First-principles data

| Compound | Symmetry | Case | Theory | Remark | Result |
|---|---|---|---|---|---|
| AlN | - | H interstitial defect neighboring substitutional B on the Al site, charge 0, spin 1/2, about Cs symmetry, nucleus: Al with 4 N at 1.88 to 1.92 Å and 1 B at 2.46 Å, 2.46 Å from the atom with the most spin, mean of 2 alike | r2SCAN on HSE06 geometries | this charge is never the stable one | quadrupole coupling eQVzz/h of ²⁷Al -2.15 MHz; net spin on the atom (in its Voronoi cell) 0.055 electrons |
| θ-Al2O3 | C2/m | Hf on Al's site next to a vacancy of O, charge 0, spin 1/2, on the Al site with 6 O at a mean 1.93 Å and the O site with 3 Al at a mean 1.79 Å, about Cs symmetry, nucleus: Al with 3 O at 1.78 to 1.83 Å, 2.86 Å from the atom with the most spin, mean of 2 alike | HSE06 hybrid DFT | - | quadrupole coupling eQVzz/h of ²⁷Al 5.85 MHz; field-gradient asymmetry η 0.84; net spin on the atom (in its Voronoi cell) 0.133 electrons; net s spin on the atom (in its PAW sphere) 0.022 electrons; net p spin on the atom (in its PAW sphere) 0.026 electrons; net d spin on the atom (in its PAW sphere) 0.006 electrons |